hexagonal ZrMo2 intermetallic [P63/mmc, #194]
functional: r²SCAN
density of electronic states at εF: 0.53 per eV per atom